compound & system & method & remark & result \\
\hline
Ba-doped monoclinic HfO$_{2}$ (P21/c) with Ba on 3.12% of cation sites and charge-compensating vacancies on 1.56% of O sites & lattice-matched to the polar phase's (001) plane under -1% biaxial strain, own minimum-energy orientation, cation disorder from a single Hf$_{31}$BaO$_{63}$ SQS & r²SCAN+rVV10 & - & effective number of nearest neighbors of Ba 5.8; average length of bonds to Ba 2.536 Å; effective number of nearest neighbors of Hf 6.6; average length of bonds to Hf 2.115 Å; effective number of nearest neighbors of O 3.3; average length of bonds to O 2.115 Å \\
tetragonal (P42/nmc) ZrO2 with Ba on 3.12% of the cation sites and compensating vacancies on 1.56% of the O sites & clamped to the polar phase's (111) plane at +3% biaxial strain, in its own lowest orientation, one quasi-random Zr31BaO63 cell & r²SCAN+rVV10 & the tetragonal cell is distorted, and is tetragonal only on average & effective number of nearest neighbors of Ba 7.5; average length of bonds to Ba 2.626 Å; effective number of nearest neighbors of Zr 6.3; average length of bonds to Zr 2.143 Å; effective number of nearest neighbors of O 3.2; average length of bonds to O 2.148 Å \\